1. SiTe (silicon monotelluride) in Cmc2_1, No. 36: r2SCAN+rVV10 B/G ratio 1.53, P-wave velocity VP 3.44 km/s, transverse elastic wave velocity vt 2.03 km/s, average elastic wave velocity vm 2.25 km/s, Debye temperature θD 219 K, amorphous limit of the lattice thermal conductivity 0.45 W/mK
2. AsHfSbTi in P-3m1, No. 164: DFT-r2SCAN Drude plasma frequency 2.32 eV, r.m.s. Fermi speed 3.55 ×10⁵ m/s, figure of merit ρ0λ 35.1 ×10⁻¹⁶ Ω m², smallest principal plasma frequency 1.93 eV, plasma frequency along the direction where it is highest 2.50 eV, ρ0λ along the best axis 30.5 ×10⁻¹⁶ Ω m²
3. ClH5Sr3 in Cmcm, No. 63: r2SCAN with spin–orbit coupling SOC-induced valence-band spin splitting 0.00 meV, linear-in-k valence-band spin-splitting parameter 0.00 eV Å, spin-orbit-induced spin splitting in the conduction band 0.00 meV, spin-splitting coefficient α for conduction electrons 0.00 eV Å
4. YCrS3 in Pnma: DFT-r2SCAN formation energy -1.71 eV atom⁻¹
5. Cl6LiPa in C2/m, No. 12: r2SCAN with spin–orbit coupling SOC-induced valence-band spin splitting 0.00 meV, linear-in-k valence-band spin-splitting parameter 0.00 eV Å, spin-orbit-induced spin splitting in the conduction band 0.00 meV, spin-splitting coefficient α for conduction electrons 0.00 eV Å
6. SeBrCl3 in Cc: r2SCAN+rVV10 energy separation between the two highest valence bands 0.09 eV
7. SrHg2F8 in I422: DFT-r2SCAN modulus of the Hg atomic spin moment with SO coupling 0.33 μB, modulus of the F atomic spin moment with SO coupling 0.16 μB
8. Au2LaSc3 in Pmc2_1, No. 26: DFT-r2SCAN elastic modulus c44 16.2 GPa, elastic modulus c55 26.0 GPa, elastic modulus c66 40.3 GPa
9. TaMn2Ga5 in I4/mmm: DFT-r2SCAN L* 78, CIE 1976 a* coordinate 2, yellowness (b*) 2, CIE 1976 a,b chroma 3
10. Zr5Mn4Ni in P4/mmm: DFT-r2SCAN ε′(633 nm) -5.4, imaginary dielectric function ε2(633 nm) 25
11. Ba4GaGe3 in Pmm2: DFT-r2SCAN modulus of rigidity 19.5 GPa, Young's modulus E 48.3 GPa, Poisson's ratio 0.24, calculated density 5.15 g/cm³, bulk modulus of elasticity 30.0 GPa, elastic anisotropy index Aᵁ 0.81
12. CaGa2Te4 in I-4, No. 82: r2SCAN+rVV10 mn* parallel to the (001) plane 0.49 m_e, electron effective mass along [001] 0.41 m_e